HSE06 predicts that monoclinic Hg₃AsClI₂ [Pm, monoclinic] has a calculated bandgap energy of 1.08 eV.
PBEsol predicts that Ca2Nb2O7 [C2/m] has a calculated bandgap energy of 4.07 eV. Experiment gives Ca2Nb2O7 (phase not stated) a band gap of 4.3 eV (powder).
HSE06+D3 predicts that Pb$_2$CdI$_6$ [#162] (at 1.5 GPa) has a calculated bandgap energy of 2.87 eV.
HSE06 gives CsLaTe$_2$ [#160] ([11-20] axis strained uniaxially by -2.4%) a calculated bandgap energy of 2.23 eV.
HSE06 gives Al2In2PAsSb2 [Cm] (-1.5% uniaxial strain along [100], other dimensions held) a calculated bandgap energy of 0.49 eV.
WC predicts that Ti3Ag5 [Amm2] has a calculated bandgap energy of 0.00 eV.
RS-DDH gives BeZnSe$_2$ [#156] ([0001] axis strained uniaxially by -3%) a calculated bandgap energy of 3.62 eV.
TASK predicts that ilmenite-type lithium niobate (strained +3% in shear between [1-100] and [11-20]) has a calculated bandgap energy of 4.93 eV. Experimentally, unstrained LiNbO3 (R3c) has a band gap of 4.0 eV (approximate).
OFR2 gives Ta3Nb2 [R-3m] a calculated bandgap energy of 0.00 eV.
HSE06 gives K$_2$In$_2$PbSn [#99] a calculated bandgap energy of 0.00 eV.
HSE12 predicts that YTaAs [#139] has a calculated bandgap energy of 0.00 eV.
HSE06 predicts that Cu2Ag [Cmcm] has a calculated bandgap energy of 0.00 eV.
HSE06 predicts that Cd$_2$Mg$_3$S$_3$Se$_2$ [#44] has a calculated bandgap energy of 2.80 eV.
optB86b-vdW predicts that Sr$_2$AgCuS$_4$ [#12] (remark: doubtful: the gap is so narrow that the bands may be crossed or inverted) has a calculated bandgap energy of 0.09 eV.
HSE06 gives Sn3Ge2CPb2 [R3m] a calculated bandgap energy of 0.00 eV.
LDA gives tolovkite (IrSbS) [#198] a calculated bandgap energy of 1.38 eV.
HSE06 gives Ba2ZnWS6 [Fm-3m] a calculated bandgap energy of 0.43 eV.
PBEsol gives CaRuIrSi$_2$ [#119] a calculated bandgap energy of 0.00 eV.
HSE06+D3 predicts that Bi$_2$Se$_2$IBr [#6] ([001] axis strained uniaxially by +1.6%) has a calculated bandgap energy of 1.87 eV.
mTASK predicts that SiSn [#166] has a calculated bandgap energy of 0.00 eV.
HSE06 predicts that LiZrSe$_2$ [#164] ([0001] axis strained uniaxially by -0.75%) has a calculated bandgap energy of 0.00 eV.
HSE06 predicts that RbLi5Bi2 [P3m1] has a calculated bandgap energy of 0.26 eV.
HSE06 gives Ba$_4$Y$_3$LuO$_{10}$ [#8] (ε$_{biax}$ = -1% in the (010) plane) a calculated bandgap energy of 4.10 eV.
WC predicts that HfNb$_2$VN$_4$ [#156] has a calculated bandgap energy of 0.00 eV.
vdW-DF-cx predicts that Al$_5$PAsSb$_3$ [#160] has a calculated bandgap energy of 0.44 eV.
HSE06 gives Ba$_2$AsP$_7$ [#1] a calculated bandgap energy of 1.18 eV.
HSE06 gives LaTeF [R-3m] a calculated bandgap energy of 1.61 eV.
r²SCAN predicts that Cu$_2$SnGeO$_6$ [#25] (remark: not the ground state) has a calculated bandgap energy of 0.80 eV.
SCAN+rVV10 predicts that Tl$_2$SnZn$_2$Te$_4$ [#12] (in the Cs$_2$SnZn$_2$Te$_4$ lattice) has a calculated bandgap energy of 0.71 eV.
r²SCAN gives CdHgZn$_2$Te$_4$ [#156] a calculated bandgap energy of 0.70 eV.
vdW-DF2 gives Cs$_2$LaBiTe$_4$ [#10] a calculated bandgap energy of 1.38 eV.
DD-r2SCANH predicts that BeMgZn$_2$S$_4$ [#111] (ε$_{biax}$ = -1.5% in the (100) plane) has a calculated bandgap energy of 4.87 eV.